DFT results

At the HSE06 level, ordered Mg0.5Cd0.5S (space group Pmc21) shows a calculated Eg (direct) of 3.268 eV.
According to TPSSh, RbAg2TlSe2 (space group P-3m1) has a calculated Eg (direct) of 0.760 eV.
According to GLLB-SC, IrN2 (space group P21/c) has a calculated Eg (direct) of 1.186 eV.
At the HSE06 level, BaO4Pd2 (space group P21/m) shows a calculated Eg (direct) of 2.331 eV.
According to HSE06, BaCuSb (space group P63/mmc) (+1.5% biaxial strain in (10-10), no Poisson relaxation) (remark: doubtful: the gap is so narrow that the bands may be crossed or inverted) has a calculated Eg (direct) of 0.594 eV.
At the r2SCAN+D3(BJ)-ATM level, RbLiAg2Se2 (space group C2/m) shows a calculated Eg (direct) of 2.606 eV.
At the PBEsol0 level, CdCs4MgPb2 (space group C2/m) shows a calculated Eg (direct) of 1.070 eV.
At the r2SCAN level, Pb2SSeSnTe (space group Cm) shows a calculated Eg (direct) of 0.621 eV.